First-principles data

Formula & Symmetry & Theory & Remark & Heat of formation [eV per atom] \\
\hline
Ge3Si7 & Imm2 & revTPSS & doubtful: it includes the strain energy of another functional's geometry & 0.02 \\
orthorhombic Cd₂Pb₂SeTe₃ & Pmmm, No. 47 & GGA-PBEsol & - & -0.33 \\
NdInOS & P4/nmm & MACE-MPA-0 (machine-learned potential) & - & -1.88 \\
tetragonal YMg₂CP & P4mm, No. 99 & GGA-PBEsol & - & -0.47 \\
rhombohedral SnCdPSb & R3m, No. 160 & GGA-PBEsol & - & -0.01 \\
Mg3B2Se6 & Pnnm & MACE-MPA-0 (machine-learned potential) & - & -0.70 \\
Mn6IrCoN2 & Fm-3m & SevenNet-l3i5 (machine-learned potential) & - & -0.10 \\
NbW3CN3 & Cm & GGA-PBE & - & -0.43 \\